First-principles data

bare Mo(110), band of the skeletal bend at O bonded to C and two Mo (mixed with the Mo-O stretch of O bonded to C and two Mo; one mode per cell) at the reacting site after the step OMe* → H2C=O* + H* (earlier: OMe is adsorbed alone), 1.1 nm² cell by r2SCAN+rVV10 (remark: such values missed their lab check in r2SCAN+rVV10; the product may have lower forms) -> harmonic wavenumber 345 cm-1, harmonic wavenumber with D in place of H 318 cm-1
rutile GeO2 (P42/mnm) with Sb/(Sb+Ge) = 6.25% (2.2×10²¹ cm⁻³), neutral dopants in a periodic supercell, undoped r2SCAN lattice parameters, without SOC by TASK on r2SCAN geometries (remark: not checked against measurements) -> number of free electrons per dopant 1
tetragonal perovskite PbTiO3, silver incorporated on the lead sublattice, μi = μi(pure element) for every species by HSE06 hybrid DFT (remark: not checked against measurements) -> formation energy with Fermi level in mid gap 1.82 eV, most stable charge with Fermi level in mid gap -1 e, formation energy with Fermi level at valence band top (charge -1) 3.38 eV
cubic In2O3, interstitial boron atom, net charge +3 e by r2SCAN + T-matrix (remark: not checked against measurements; the defect's scattering is probably a little low; a charged defect's resonance can depend on the cell's size) -> lowest resonant phonon-scattering frequency (sharp or broad, from the scattering phase shifts) 2.8 THz